DFT results

| Compound | Symmetry | Case | Functional | Remark | Density of states within about 0.2 eV of the Fermi energy [states/eV per atom] |
|---|---|---|---|---|---|
| W | - | (111) surface slab, film thickness ~7 Å | PW91 | - | 0.915 |
| Ru | - | - | PW91 | - | 0.805 |
| Hf5NbN6 (hafnium niobium nitride) | C2/m | (100)-oriented surface, 14.2 Å thick layer | GGA-PBE | - | 0.475 |
| Fe2ZrSi2 (iron zirconium silicide) | I4/mmm | (100)-oriented surface, 7.6 Å thick layer | GGA-PBE | doubtful | 0.916 |